Computed values

Rb<sub>2</sub>MnSnS<sub>4</sub> (I-4) by r2SCAN+rVV10 => formation energy from the elements -1.10 eV atom⁻¹
VPd4Al (P4/mmm) by DFT-r2SCAN => formation energy from the elements -0.52 eV atom⁻¹
W<sub>6</sub>MoCr (P4/mmm) by DFT-r2SCAN => formation energy from the elements 0.07 eV atom⁻¹
CaNi<sub>4</sub>Ir<sub>2</sub> (I4/mmm) by DFT-r2SCAN => formation energy from the elements -0.13 eV atom⁻¹
Ti<sub>15</sub>Si<sub>9</sub>C (P6<sub>3</sub>mc) by DFT-r2SCAN => formation energy from the elements -0.85 eV atom⁻¹
Ta<sub>2</sub>Te<sub>4</sub>O<sub>13</sub> (P-1) by DFT-r2SCAN => formation energy from the elements -1.82 eV atom⁻¹
Li4CrW3O12 (P1) by r2SCAN+U => formation energy from the elements -2.30 eV atom⁻¹
Ce<sub>2</sub>ReN<sub>3</sub> (Immm) by DFT-r2SCAN => formation energy from the elements -1.33 eV atom⁻¹